HSE06 on r2SCAN geometries predicts that an O atom (bonded to 1 In, 2 Ga and 1 Zn; to 1 In, 1 Ga and 1 Zn without the defect; 2.36 Å from the defect) at an O vacancy holding two H (charge +2; as one H on metal and a hydroxyl; the missing O was bonded to 2 In, 1 Ga and 1 Zn; nearest metals Ga at 1.7 Å, Zn at 2.2 Å, In at 2.3 Å, In at 2.3 Å and In at 3.7 Å) in amorphous InGaZnO4 (cooled at 270 K/ps) (remark: such values missed their lab check; a learned potential made the glass; the sign means little, as η is near 1) has a quadrupole coupling C_Q of ¹⁷O of -1.46 MHz.
transition-state theory on r2SCAN+rVV10 gives Ir adatom (single) on Ir(111), top layer Ir_3Cu in composition (remark: not checked against measurements; the added element's arrangement is assumed; the prefactor is assumed, and may be tenfold off) a rate per path of exchange with a surface atom (25 °C) of 5.3e-11 s⁻¹, a rate per path of exchange with a surface atom (100 °C) of 2e-06 s⁻¹, a rate per path of exchange with a surface atom (250 °C) of 0.32 s⁻¹ and a rate per path of exchange with a surface atom (400 °C) of 240 s⁻¹.
r2SCAN ΔSCF on r2SCAN+rVV10 geometries gives an F atom (in a molecule with no bond to the surface; bonded to Cl; F-Cl 1.70 Å) of intact adsorbed ClF3 on Ru(0001) slab with an ordered (2×2) overlayer of O adatoms in threefold hcp positions (¼ monolayer) (coverage = 0.99/nm2) (remark: not checked against measurements; partly dissociated, with a bond stretched by over 18%; at best metastable, as a reacted form is lower) an initial-state part of the F 1s shift (relative to F bonded to Cl in gaseous ClF3, 1.61 Å from its heavy neighbour, after adding the adsorbate-free surface's work function) of -1.76 eV.
RPBE predicts that Re on Si's site in MoSi2 (I4/mmm) has a local magnetic moment of the Re defect atom along the cell's of 0.78 μB.
r2SCAN+rVV10 gives a substrate-free ZrO2 film 5 cation layers thick, cut parallel to the (111) plane of the monoclinic P21/c crystal (after in-plane lattice relaxation, areas referred to the as-cut slab, bare surfaces) (remark: not checked against measurements) a surface energy (mean of both faces) of 1.50 J/m2, an energy relative to the bulk monoclinic (P21/c) phase of 463.6 meV per cation and a magnitude of the difference between its faces' vacuum levels of 0.00 eV.
r2SCAN+rVV10//rev-vdW-DF2 predicts that HMe-amd adsorbed on Rh(111) (HMe-amd: N,N'-dimethylacetamidine) (remark: the same calculation in rev-vdW-DF2 missed its lab check; the slab's lower magnetic state isn't used) has an adsorption energy (negative if bound) of -2.40 eV and a formation energy (against CH4(g), NH3(g) and H2(g)) of 2.74 eV.
DFT-LDA gives La-substituted wurtzite GaN (33.3% cation-site substitution) ((0001) layer biaxially strained by -3%, one Ga32La16N48 quasirandom cell, no configurational averaging) (remark: not checked against measurements) a static permittivity perpendicular to c (at fixed strain) of 17.56 and a static permittivity along c (at fixed strain) of 19.68.
transition-state theory on rev-vdW-DF2//r2SCAN+rVV10 gives the etch step (*Si)GeH(OH)2 + HF(g) + H2O(g) → *SiH + GeHF(OH)2(g) + H2O(g) (HF breaking the last Ge-Si back bond, with H2O as the proton's relay) on H-terminated Si(111) (one H per surface Si atom) (1.15 nm² slab model) (remark: r2SCAN+rVV10 missed its lab check on barriers) a log10 of the rate constant of crossing the barrier in s⁻¹ (from the adsorbed state, 25 °C) of -20.6, a log10 of the rate constant of crossing the barrier in s⁻¹ (from the adsorbed state, 250 °C) of -6.2 and a log10 of the rate constant of crossing the barrier in s⁻¹ (from the adsorbed state, 600 °C) of 1.4.